a free-standing (-111) film of 5 cation layers cut from monoclinic (P21/c) HfO2, with 4 × (O replaced by 2 F) on each face per 44 Å² cell / one-shot HSE06 on r²SCAN+rVV10 orbitals and geometries (remark: not checked against measurements; the k-mesh can miss a band edge) / IP (average of both sides) 10.74 eV / depth of the conduction band minimum below the vacuum level, averaged over both faces 4.79 eV / calculated energy gap (counting any surface states) 5.95 eV
freestanding (001)-oriented film of θ-phase Al2O3 (C2/m, 4 cation layers thick), 11.8 x 2.9 x 5.6 Å reference cell for hkl, uncovered surfaces / r²SCAN+rVV10 (remark: the same calculation in HSE06 missed its lab check; it may have no barrier to the lower form; only metastable; the k-mesh can miss a band edge) / ionisation energy from the bulk band edge (mean of both faces) 7.68 eV
vacuum-separated HfO2 (101) slab containing 6 cation planes and constructed from the tetragonal structure (space group P42/nmc), hkl for a 3.6 × 3.6 × 5.2 Å cell, adsorbate-free, 1 Hf → Be substitution + 1 O vacancy per 45 Å² cell, Be in cation layer 2 (surface = 1) / one-shot HSE06 on r²SCAN+rVV10 orbitals and geometries (remark: not checked against measurements; the doped film is only metastable; the k-mesh can miss a band edge) / IE (dopant-side face) 7.05 eV / ionisation energy of the far face 7.91 eV / electron affinity (E_vac − E_C), near-dopant face 1.56 eV / electron affinity of the far surface 2.41 eV / calculated energy gap (counting any surface states) 5.50 eV
free-standing (110) film of 5 cation layers cut from zinc blende (F-43m) GaN, 4.5 x 4.5 x 4.5 Å reference cell for hkl, uncovered surfaces / one-shot HSE06 on r²SCAN+rVV10 orbitals and geometries (remark: this method missed its lab check; the k-mesh can miss a band edge) / ionisation energy from the bulk band edge (mean of both faces) 6.80 eV
a free-standing (110) film of 8 cation layers cut from rutile (P42/mnm) TiO2, bare / one-shot HSE06 on r²SCAN+rVV10 orbitals and geometries (remark: this method missed its lab check; the k-mesh can miss a band edge) / ionisation energy from the bulk band edge (mean of both faces) 8.16 eV
vacuum-separated Hf0.5Zr0.5O2 (110) slab containing 6 cation planes and constructed from the tetragonal structure (space group P42/nmc), 3.6 x 3.6 x 5.2 Å reference cell for hkl, interleaved Hf and Zr planes, top and bottom surfaces each with 3 H2O adsorbed per 26 Å² cell / one-shot HSE06 on r²SCAN+rVV10 orbitals and geometries (remark: not checked against measurements; some molecules are loosely bound and turn easily; sensitive to the arrangement of H; the k-mesh can miss a band edge) / ionization energy of the surface with the higher vacuum level 7.02 eV / ionisation energy I measured to the lower of the slab's two vacuum levels 6.70 eV / higher-vacuum-level-side electron affinity 0.91 eV / electron affinity of the surface with the lower vacuum level 0.59 eV / calculated energy gap (counting any surface states) 6.11 eV
free-standing rock-salt (Fm-3m) MgO(110) slab with 10 cation layers, 2×2 cell, with 1 × (O replaced by 2 F) on each face per 50 Å² cell / one-shot HSE06 on r²SCAN+rVV10 orbitals and geometries (remark: not checked against measurements; the k-mesh can miss a band edge) / IP (average of both sides) 6.62 eV / depth of the conduction band minimum below the vacuum level, averaged over both faces 2.45 eV / calculated energy gap (counting any surface states) 4.18 eV
(001)-oriented freestanding β-Ga2O3 (C2/m) film 6 cation layers thick, 2×1 slab with NH3 adsorbed on both sides, 2 per 37 Å² on each, indexed to a 12.2 × 3.0 × 5.8 Å cell / one-shot HSE06 on r²SCAN+rVV10 orbitals and geometries (remark: not checked against measurements; sensitive to the arrangement of H; the k-mesh can miss a band edge) / ionization energy of the surface with the higher vacuum level 6.82 eV / ionisation energy I measured to the lower of the slab's two vacuum levels 6.38 eV / higher-vacuum-level-side electron affinity 2.95 eV / electron affinity of the surface with the lower vacuum level 2.52 eV / calculated energy gap (counting any surface states) 3.86 eV
a free-standing (110) film of 4 cation layers cut from rutile (P42/mnm) GeO2, 2×1 cell, with 4 H2O taken up on each face per 36 Å² cell / r²SCAN+rVV10 (remark: not checked against measurements; some molecules are loosely bound and turn easily; sensitive to the arrangement of H; the k-mesh can miss a band edge) / IP (average of both sides) 6.46 eV / depth of the conduction band minimum below the vacuum level, averaged over both faces 3.54 eV / calculated energy gap (counting any surface states) 2.91 eV
a free-standing (010) film of 2 cation layers cut from monoclinic (P21/c) ZrO2, bare / r²SCAN+rVV10 (remark: not checked against measurements; it may have no barrier to the lower form; only metastable; the k-mesh can miss a band edge) / ionization energy of the surface with the higher vacuum level 7.38 eV / ionisation energy I measured to the lower of the slab's two vacuum levels 7.35 eV / higher-vacuum-level-side electron affinity 3.75 eV / electron affinity of the surface with the lower vacuum level 3.71 eV / calculated energy gap (counting any surface states) 3.63 eV
polar o-phase (Pca21) HfO2 (001) film with 6 layers of metal ions and vacuum on both sides, c polar, 52 Å² 1×2 cell, 2 × (OH⁻ on the P+ surface, H⁺ on the P− surface), 2 La replacing Hf in the outermost cation layer at P+, 1 oxygen vacancy per cell / one-shot HSE06 on r²SCAN+rVV10 orbitals and geometries (remark: not checked against measurements; sensitive to the arrangement of H; the k-mesh can miss a band edge) / IE (positive polar face) 6.85 eV / IP (P⁻ surface) 6.11 eV / electron affinity (positive polarization face) 2.06 eV / electron affinity of the negative polar surface 1.32 eV / calculated energy gap (counting any surface states) 4.79 eV
free-standing (-111) slab of monoclinic (P21/c) HfO2 with 6 cation layers, bare slab, 1 Ca_Hf + 1 V_O per 44 Å² cell, Ca in the 2nd cation layer / r²SCAN+rVV10 (remark: not checked against measurements; the k-mesh can miss a band edge) / IE (dopant-side face) 6.43 eV / ionisation energy of the far face 6.84 eV / electron affinity (E_vac − E_C), near-dopant face 2.38 eV / electron affinity of the far surface 2.79 eV / calculated energy gap (counting any surface states) 4.05 eV
free-standing (0001) film of 4 cation layers cut from hexagonal (P-3m1) La2O3, indices referred to a 3.9 × 3.9 × 6.1 Å cell, in-plane lattice parameters optimized, as-cut areas used, clean surfaces / HSE06 on r²SCAN+rVV10 geometries (remark: this method missed its lab check; the k-mesh can miss a band edge) / ionisation energy from the bulk band edge (mean of both faces) 6.42 eV
freestanding (10-10)-oriented film of wurtzite ZnO (P63mc, 6 cation layers thick), 2×1 slab, coverage of 3 HF per 34 Å² on each face / r²SCAN+rVV10 (remark: the same calculation in HSE06 missed its lab check; sensitive to the arrangement of H; the k-mesh can miss a band edge) / ionisation energy from the bulk band edge (mean of both faces) 6.41 eV